Compound & Space group & System & Theory & Remark & ΔEf [eV per atom] \\
\hline
W2Ru4IrPt & C2 & C2 order & PET-MAD-S 1.6 (machine-learned potential) & - & -0.27 \\
RbAgCdS2 & P2/c & - & r2SCAN & - & -0.82 \\
Ni9ZnSb2 & I4/mmm & ordered, space group I4/mmm, 56% unlike pairs & PBEsol & - & -0.18 \\
Ru3Pt2Ni & P3m1 & - & OFR2 & doubtful: it includes the strain energy of another functional's geometry & 0.07 \\
FeMnPtAu5 & Pmm2 & - & PET-OMat-S (machine-learned potential) & - & 0.00 \\
LiAcFeH6 & P3m1 & - & PBEsol & - & -0.45 \\
Be2Zn3S4Te & R3m & - & r2SCAN & - & -0.88 \\
C18H15IF3NO & P1 & - & SevenNet-l3i5+D3(BJ) (machine-learned potential) & - & -0.28 \\